We ran r2SCAN on tetragonal Pd<sub>2</sub>Cu intermetallic [No. 139] and found that its D<sub>calc</sub> is 11.08 g/cm3, its average nearest-neighbor distance is 2.617 angstrom, its a is 2.729 angstrom, its c-axis lattice parameter is 11.13 angstrom and its ⟨d⟩ from the Pd site to its 12 NNs is 2.715 angstrom. When tetragonal magnesium lanthanum palladium silicide MgLaPd<sub>2</sub>Si [No. 119] is calculated with r2SCAN, the D<sub>calc</sub> is 6.779 g/cm3, the average nearest-neighbor distance is 2.686 angstrom, the a is 4.276 angstrom, the c-axis lattice parameter is 10.83 angstrom and the ⟨d⟩ from the Si site to its 8 NNs is 2.777 angstrom. When Pb2HgSe2Te [P-3m1] is calculated with r2SCAN, the D<sub>calc</sub> is 8.586 g/cm3, the average nearest-neighbor distance is 3.032 angstrom, the a is 4.366 angstrom, the c-axis lattice parameter is 10.55 angstrom and the ⟨d⟩ from the Hg site to its 6 NNs is 2.946 angstrom. We ran PBEsol on tetragonal barium silver germanide BaAgGe<sub>3</sub> [No. 107] and found that its D<sub>calc</sub> is 6.913 g/cm3, its average nearest-neighbor distance is 2.782 angstrom, its a is 4.620 angstrom, its c-axis lattice parameter is 10.42 angstrom and its mean first-shell distance ⟨R⟩ for the Ge site is 2.657 angstrom. We ran HSE06 on monoclinic ordered Mg<sub>0.5</sub>Hg<sub>0.5</sub>Se<sub>0.75</sub>S<sub>0.25</sub> [No. 6] and found that its D<sub>calc</sub> is 5.539 g/cm3, its average nearest-neighbor distance is 2.543 angstrom, its a is 5.995 angstrom, its length of lattice vector b is 4.257 angstrom, its c-axis lattice parameter is 8.444 angstrom and its interaxial angle β in the conventional cell is 90.09 deg. We ran r2SCAN on Ni2Al2Ge [P-3m1] and found that its D<sub>calc</sub> is 5.996 g/cm3, its average nearest-neighbor distance is 2.422 angstrom, its a is 3.979 angstrom, its c-axis lattice parameter is 4.927 angstrom and its ⟨d⟩ from the Ni site to its 11 NNs is 2.539 angstrom. When tetragonal scandium tantalum oxide ScTaO<sub>4</sub> [No. 109] is calculated with r2SCAN, the D<sub>calc</sub> is 6.764 g/cm3, the average nearest-neighbor distance is 1.979 angstrom, the a is 6.728 angstrom, the c-axis lattice parameter is 6.288 angstrom and the ⟨d⟩ from the Sc site to its 6 NNs is 2.102 angstrom. We ran r2SCAN on hexagonal copper antimonide Cu<sub>3</sub>Sb [No. 194] and found that its D<sub>calc</sub> is 8.898 g/cm3, its average nearest-neighbor distance is 2.608 angstrom, its a is 5.641 angstrom, its c-axis lattice parameter is 4.231 angstrom and its ⟨d⟩ from the Sb site to its 12 NNs is 2.795 angstrom. When orthorhombic lanthanum copper carbide LaCuC<sub>2</sub> [No. 38] is calculated with PBEsol, the D<sub>calc</sub> is 6.702 g/cm3, the average nearest-neighbor distance is 1.877 angstrom, the a is 3.953 angstrom, the length of lattice vector b is 4.528 angstrom and the ⟨d⟩ from the Cu site to its 4 NNs is 2.024 angstrom. We ran PBEsol on cubic SrScIr<sub>4</sub> intermetallic [No. 216] and found that its D<sub>calc</sub> is 14.29 g/cm3, its average nearest-neighbor distance is 2.793 angstrom, its a is 7.483 angstrom and its ⟨d⟩ from the Sc site to its 16 NNs is 3.136 angstrom. We ran r2SCAN on tetragonal SrZrAu<sub>2</sub> intermetallic [No. 123] and found that its D<sub>calc</sub> is 10.12 g/cm3, its average nearest-neighbor distance is 3.026 angstrom, its a is 3.544 angstrom, its c-axis lattice parameter is 7.485 angstrom and its ⟨d⟩ from the Au site to its 5 NNs is 2.916 angstrom. We ran PBEsol on CaSnSSe [Pmm2] and found that its D<sub>calc</sub> is 4.545 g/cm3, its average nearest-neighbor distance is 2.857 angstrom, its a is 4.108 angstrom, its length of lattice vector b is 5.818 angstrom, its c-axis lattice parameter is 4.124 angstrom and its ⟨d⟩ from the Ca site to its 6 NNs is 2.910 angstrom. We ran r2SCAN on orthorhombic Fe<sub>4</sub>PdPt<sub>3</sub> intermetallic [No. 21] and found that its D<sub>calc</sub> is 13.65 g/cm3, its average nearest-neighbor distance is 2.660 angstrom, its a is 5.326 angstrom, its length of lattice vector b is 7.849 angstrom, its c-axis lattice parameter is 5.323 angstrom and its mean Pt–neighbor distance (12 nearest neighbors) is 2.701 angstrom. We ran r2SCAN on tetragonal iridium cobalt nickel silicide IrCoNi<sub>2</sub>Si<sub>2</sub> [No. 99] and found that its D<sub>calc</sub> is 9.945 g/cm3, its average nearest-neighbor distance is 2.294 angstrom, its a is 3.451 angstrom, its c-axis lattice parameter is 5.954 angstrom and its ⟨d⟩ from the Co site to its 13 NNs is 2.695 angstrom. We ran r2SCAN on tetragonal Al<sub>2</sub>CuPS<sub>2</sub> [No. 119] and found that its D<sub>calc</sub> is 3.084 g/cm3, its average nearest-neighbor distance is 2.305 angstrom, its a is 3.778 angstrom, its c-axis lattice parameter is 16.04 angstrom and its ⟨d⟩ from the Al site to its 4 NNs is 2.320 angstrom. When cubic TiPdPtIn intermetallic [No. 216] is calculated with r2SCAN, the D<sub>calc</sub> is 11.69 g/cm3, the average nearest-neighbor distance is 2.777 angstrom, the a is 6.414 angstrom and the ⟨d⟩ from the Pt site to its 8 NNs is 2.777 angstrom. We ran r2SCAN on orthorhombic GeMo<sub>3</sub>C<sub>3</sub>Sn [No. 38] and found that its D<sub>calc</sub> is 6.789 g/cm3, its average nearest-neighbor distance is 2.112 angstrom, its a is 3.420 angstrom, its length of lattice vector b is 7.305 angstrom, its c-axis lattice parameter is 10.09 angstrom and its mean first-shell distance ⟨R⟩ for the Mo site is 2.040 angstrom. When tetragonal GeP [I4mm] is calculated with r2SCAN, the D<sub>calc</sub> is 4.825 g/cm3, the average nearest-neighbor distance is 2.381 angstrom, the a is 3.535 angstrom, the c-axis lattice parameter is 5.706 angstrom and the ⟨d⟩ from the Ge site to its 5 NNs is 2.511 angstrom. Experiment gives it a density of 4.9 g/cm³ (tetragonal high-pressure phase (distorted NaCl), quenched, X-ray density) and a = 3.544, c = 5.581 Å (tetragonal high-pressure phase (distorted NaCl), quenched, X-ray precession photographs). We ran r2SCAN on hexagonal Ti<sub>2</sub>RuNiAl<sub>2</sub> intermetallic [No. 187] and found that its D<sub>calc</sub> is 5.997 g/cm3, its average nearest-neighbor distance is 2.519 angstrom, its a is 4.336 angstrom, its c-axis lattice parameter is 5.262 angstrom and its ⟨d⟩ from the Ru site to its 11 NNs is 2.694 angstrom. When monoclinic Zn<sub>3</sub>PdAg intermetallic [No. 15] is calculated with r2SCAN, the D<sub>calc</sub> is 9.277 g/cm3, the average nearest-neighbor distance is 2.650 angstrom, the a is 4.640 angstrom, the length of lattice vector b is 14.03 angstrom, the c-axis lattice parameter is 4.751 angstrom and the interaxial angle β in the conventional cell is 108.2 deg. We ran r2SCAN on rhombohedral BaCuZnIn intermetallic [No. 160] and found that its D<sub>calc</sub> is 6.039 g/cm3, its average nearest-neighbor distance is 2.849 angstrom, its a is 4.461 angstrom, its c-axis lattice parameter is 18.24 angstrom and its ⟨d⟩ from the Cu site to its 6 NNs is 2.662 angstrom. When YCu6Sb [P4/mmm] is calculated with r2SCAN, the D<sub>calc</sub> is 8.060 g/cm3, the average nearest-neighbor distance is 2.728 angstrom, the a is 5.548 angstrom, the c-axis lattice parameter is 3.963 angstrom and the ⟨d⟩ from the Cu site to its 12 NNs is 2.784 angstrom. When tetragonal Al<sub>3</sub>CuAs<sub>2</sub>S<sub>2</sub> [No. 115] is calculated with r2SCAN, the D<sub>calc</sub> is 3.623 g/cm3, the average nearest-neighbor distance is 2.359 angstrom, the a is 3.888 angstrom, the c-axis lattice parameter is 10.87 angstrom and the ⟨d⟩ from the S site to its 4 NNs is 2.321 angstrom. When tetragonal thallium aluminum hydride Tl<sub>2</sub>AlH<sub>5</sub> [No. 123] is calculated with r2SCAN, the D<sub>calc</sub> is 5.825 g/cm3, the average nearest-neighbor distance is 2.004 angstrom, the a is 5.862 angstrom, the c-axis lattice parameter is 3.656 angstrom and the ⟨d⟩ from the Tl site to its 10 NNs is 2.814 angstrom. When tetragonal lanthanum yttrium aluminum carbide La<sub>5</sub>YAl<sub>2</sub>C<sub>2</sub> [No. 139] is calculated with r2SCAN, the D<sub>calc</sub> is 5.190 g/cm3, the average nearest-neighbor distance is 2.770 angstrom, the a is 7.365 angstrom, the c-axis lattice parameter is 10.16 angstrom, the mean Y–neighbor distance (2 nearest neighbors) is 2.459 angstrom and the mean La–neighbor distance (2 nearest neighbors) is 2.609 angstrom. When monoclinic Bi<sub>2</sub>SrBaO<sub>2</sub>Se<sub>3</sub> [No. 8] is calculated with HSE06, the D<sub>calc</sub> is 6.488 g/cm3, the average nearest-neighbor distance is 2.460 angstrom, the a is 13.89 angstrom, the length of lattice vector b is 4.146 angstrom, the c-axis lattice parameter is 9.766 angstrom and the interaxial angle β in the conventional cell is 123.9 deg. When rhombohedral strontium tin oxide SrSnO<sub>3</sub> [No. 148] is calculated with r2SCAN, the D<sub>calc</sub> is 5.741 g/cm3, the average nearest-neighbor distance is 2.139 angstrom, the a is 5.610 angstrom, the c-axis lattice parameter is 16.20 angstrom and the mean Sr–neighbor distance (6 nearest neighbors) is 2.533 angstrom. In experiments on SrSnO3 (orthorhombic, Pnma), the density is 6.56 g/cm³ (powder, X-ray density). We ran r2SCAN on Ta2C [P-31m] and found that its D<sub>calc</sub> is 15.01 g/cm3, its average nearest-neighbor distance is 2.179 angstrom, its a is 5.405 angstrom, its c-axis lattice parameter is 4.905 angstrom and its ⟨d⟩ from the Ta site to its 3 NNs is 2.182 angstrom. In the lab, Ta2C (Mo2C type, P-3m1) shows a density of 14.8 g/cm³ (pycnometer). When orthorhombic ordered ZrNbSn<sub>0.25</sub>Ge<sub>0.75</sub> [No. 38] is calculated with r2SCAN, the D<sub>calc</sub> is 7.692 g/cm3, the average nearest-neighbor distance is 2.795 angstrom, the a is 5.539 angstrom, the length of lattice vector b is 5.537 angstrom, the c-axis lattice parameter is 15.11 angstrom and the mean Sn–neighbor distance (9 nearest neighbors) is 2.865 angstrom. When tetragonal hafnium scandium gallium antimonide HfSc<sub>3</sub>Ga<sub>4</sub>Sb<sub>4</sub> [No. 107] is calculated with r2SCAN, the D<sub>calc</sub> is 6.812 g/cm3, the average nearest-neighbor distance is 2.860 angstrom, the a is 5.702 angstrom, the c-axis lattice parameter is 16.18 angstrom and the ⟨d⟩ from the Sc site to its 9 NNs is 2.999 angstrom. We ran r²SCAN+D3(BJ) on AsSb3Se2Te4 [R3m] and found that its D<sub>calc</sub> is 6.202 g/cm3, its average nearest-neighbor distance is 2.934 angstrom, its a is 4.136 angstrom, its c-axis lattice parameter is 60.10 angstrom and its ⟨d⟩ from the As site to its 6 NNs is 2.860 angstrom. When BaSrTe2O6 [R-3] is calculated with r2SCAN, the D<sub>calc</sub> is 4.910 g/cm3, the average nearest-neighbor distance is 2.039 angstrom, the a is 6.098 angstrom, the c-axis lattice parameter is 18.15 angstrom and the ⟨d⟩ from the Te site to its 3 NNs is 1.876 angstrom.